compound	symmetry	case	theory	remark	vacuum work function [eV]	expt.
Tm	-	(001) film, about 8 Å thick, with La for the outermost Tm	DFT (r2SCAN)	doubtful: the cell isn't fully relaxed	2.82	-
elemental iron (11-20)	P6/mmm, #191	3.8 Å thick film	DFT (r2SCAN)	-	4.64	Fe (α): work function = 4.5 eV (Richardson value, thermionic emission)
Hf2AlC MAX phase (10-10)	P6_3/mmc, #194	11.2 Å thick film	r2SCAN+D3(BJ)	-	3.87	-
ordered HfSe1.2Te0.8	-	substitutional Br on the Te site (Br(Te)) (site 3 of 4) in a sheet, 1 in every 8 substituted	hybrid DFT (HSE06)	-	4.63	-
LuCu2Si2 (100)	I4/mmm, #139	5.8 Å thick film	DFT (r2SCAN)	-	4.40	-
V5Cu (010)	Cmmm, #65	12.0 Å thick film	BEEF-vdW	-	4.87	-
AuCu (001)	I4_1/amd, #141	12.0 Å thick film	hybrid DFT (HSE06)	-	4.64	-
MnFePdNi (11-20)	P3m1, #156	7.7 Å thick film	hybrid DFT (HSE06)	doubtful	4.09	-
Ta2Nb5 (10-11)	R-3m, #166	7.9 Å thick film	hybrid DFT (HSE06)	-	3.79	-
GdPt2Si2 (100)	P4/nmm, #129	6.3 Å thick film	DFT (r2SCAN)	-	4.36	-
Rh2B	Pnma	(010) surface, 5.7 Å film	hybrid DFT (HSE06)	-	4.91	-
Cr2CoC	Pnma	(100) surface, 7.7 Å film	DFT-PBEsol	-	4.81	-